Relaxed structures from a DFT study of P on C's site next to Ti on Si's site in SiC (P63mc); 4H polytype, on the quasi-cubic site of C and the quasi-cubic site of Si

They can include metastable forms, forms that only their symmetry keeps from distorting, and reference structures, such as a clean host or a free molecule. Many lattices were held, and may come from another functional. Learned potentials proposed many of the starting structures, and made any amorphous part.

A supercell with the defect (79 C, 1 P, 79 Si and 1 Ti atoms, net moment 1 μB), relaxed in HSE06:
160
Lattice="-6.1558 10.6622 0 7.6948 -2.6655 -10.0772 -12.3116 -5.3311 0" pbc="T T T"
P -10.781 2.673 -8.38
C -6.182 -5.286 -8.187
C -3.045 -5.282 -8.189
C -7.695 -2.663 -8.188
C -4.619 -2.663 -8.191
C 1.514 -2.661 -8.185
C 4.557 -2.666 -8.192
C -1.534 -2.64 -8.184
C -9.207 -0.04 -8.188
C -6.15 0 -8.189
C -3.076 -0.005 -8.184
C 0.003 0.007 -8.187
C 3.074 0 -8.185
C -1.541 2.643 -8.186
C -7.634 2.669 -8.186
C -4.592 2.664 -8.188
C 1.54 2.667 -8.185
C -6.154 5.333 -8.188
C -3.084 5.328 -8.192
C -0.027 5.283 -8.195
Si -0.012 -3.552 -7.558
Si -6.171 -3.529 -7.555
Si -3.064 -3.52 -7.561
Si -7.681 -0.909 -7.556
Si -4.617 -0.89 -7.563
Si 1.531 -0.884 -7.553
Si 4.61 -0.887 -7.556
Si -6.115 1.776 -7.556
Si -3.073 1.767 -7.556
Si 0.004 1.773 -7.552
Si 3.078 1.779 -7.56
Si -7.687 4.447 -7.552
Si -4.618 4.44 -7.56
Si -1.558 4.411 -7.565
Si 1.539 4.44 -7.557
Si -3.119 7.106 -7.563
Si -4.613 -6.025 -7.508
Si -1.53 -0.875 -7.549
Si -9.068 1.688 -7.516
Si -0.17 7.01 -7.513
C -7.688 -6.224 -5.667
C -9.233 -3.552 -5.666
C -6.161 -3.549 -5.659
C -3.083 -3.548 -5.668
C -10.775 -0.879 -5.666
C -7.695 -0.891 -5.66
C -4.624 -0.892 -5.67
C -6.149 1.776 -5.659
C -3.08 1.775 -5.664
C -7.696 4.444 -5.657
C -4.62 4.441 -5.663
C -1.545 4.442 -5.673
C -6.162 7.108 -5.665
C -3.083 7.104 -5.672
C -1.534 -0.88 -5.646
C 1.534 -0.885 -5.649
C -12.337 1.764 -5.644
C -9.214 1.77 -5.646
C 0 1.774 -5.648
C -10.773 4.47 -5.64
Si -9.224 -5.332 -5.051
Si -3.09 -0.002 -5.052
Si -10.775 2.668 -5.063
Si -1.542 2.672 -5.052
Si -4.615 7.991 -5.05
Si -6.162 -5.321 -5.025
Si -10.77 -2.655 -5.05
Si -7.697 -2.664 -5.033
Si -4.62 -2.663 -5.038
Si -1.546 -2.666 -5.047
Si -9.23 -0.006 -5.028
Si -6.157 -0.001 -5.038
Si 0.004 0.003 -4.996
Si -7.68 2.671 -5.026
Si -4.613 2.667 -5.035
Si -9.225 5.343 -5.026
Si -6.155 5.334 -5.036
Si -3.081 5.331 -5.043
Si -0.007 5.32 -5.029
Si -1.553 7.997 -5.029
C -9.202 -5.34 -3.178
C -10.766 -2.637 -3.173
C -6.166 -0.001 -3.151
C -3.109 -0.008 -3.175
C -10.773 2.663 -3.167
C -1.545 2.69 -3.176
C -3.076 5.332 -3.156
C -7.717 7.979 -3.172
C -4.596 7.98 -3.179
C -7.696 -2.666 -3.144
C -4.621 -2.666 -3.149
C -12.314 -0.004 -3.146
C -9.233 0.006 -3.147
C 0.009 -0.004 -3.057
C -13.851 2.665 -3.146
C -7.69 2.67 -3.144
C -4.617 2.667 -3.145
C -12.305 5.332 -3.144
C -9.232 5.327 -3.146
C -6.154 5.333 -3.147
Si -1.628 0.937 -2.558
Si -10.676 -4.389 -2.54
Si -7.68 -4.443 -2.511
Si -12.31 -1.78 -2.522
Si -9.227 -1.763 -2.51
Si -6.157 -1.776 -2.517
Si -3.08 -1.778 -2.525
Si -13.851 0.888 -2.519
Si -10.775 0.889 -2.523
Si -7.697 0.894 -2.517
Si -4.635 0.889 -2.516
Si -9.236 3.55 -2.522
Si -15.388 3.555 -2.524
Si -12.308 3.553 -2.522
Si -6.153 3.559 -2.513
Si -3.082 3.566 -2.517
Si -10.766 6.219 -2.517
Si -7.697 6.21 -2.513
Si -4.609 6.215 -2.518
Si -6.155 8.784 -2.541
C -10.547 -4.326 -0.709
Ti -0.047 0.036 -0.659
C -1.762 1.011 -0.701
C -6.148 8.656 -0.71
C -12.307 -1.784 -0.626
C -6.153 -1.774 -0.622
C -9.21 -1.733 -0.619
C -13.847 0.889 -0.624
C -10.777 0.889 -0.626
C -7.703 0.903 -0.624
C -4.666 0.886 -0.622
C -9.241 3.54 -0.627
C -15.385 3.556 -0.626
C -12.304 3.553 -0.625
C -6.157 3.557 -0.62
C -3.093 3.583 -0.623
C -13.797 6.218 -0.62
C -10.754 6.217 -0.623
C -7.712 6.183 -0.621
C -4.598 6.196 -0.624
C -9.23 8.884 -0.629
Si -7.69 -2.664 -0.004
Si -10.736 -2.647 -0.012
Si -15.389 0.003 -0.001
Si -12.313 -0.003 -0.006
Si -9.231 0.022 -0.001
Si -6.183 0.003 -0.001
Si -3.131 0.002 -0.01
Si -13.847 2.666 -0.006
Si -10.775 2.658 -0.001
Si -7.695 2.671 -0.002
Si -4.623 2.666 -0.003
Si -1.563 2.697 -0.006
Si -15.343 5.344 -0.01
Si -12.285 5.329 -0.003
Si -9.235 5.309 -0.002
Si -6.153 5.331 -0.003
Si -10.771 7.994 -0.006
Si -7.696 7.961 -0.016
Si -4.609 7.967 -0.012
